* trigonal Zn5Hg3S5Se3 [P3m1], biaxial ε∥ = -1%, (0001) plane: vdW-DF-cx calculated bandgap energy 0.00 eV
* rhombohedral NiIn2Co5 [R3m], biaxial ε∥ = +2%, (10-10) plane: HISS calculated bandgap energy 0.00 eV
* monoclinic CrCa5Se6 [C2/m]: HSE06 hybrid DFT calculated bandgap energy 1.89 eV
* tetragonal V4NO [I4_1md]: PBEsol+DMFT calculated bandgap energy 0.00 eV